Computed values

Within r²SCAN, C2 Sn3 Y7 (space group I4/mmm, #139) is found to have an absorption cross section per unit volume of a small sphere in water from 400 to 700 nm of 15 μm²/μm³ and an absorption cross section per unit volume of a small sphere in water from 700 to 1350 nm of 4.9 μm²/μm³. C1 Cl2 N1 O1 P1 (space group P21/c, #14) was studied in r2SCAN+rVV10 shifted to the HSE06 gap, where its index of refraction at 589 nm for light polarized 20° from the c-axis equals 1.68, its index of refraction for b-polarized light (589 nm) equals 1.85 and its RI at 589 nm (vibration direction 34° from a) equals 1.98.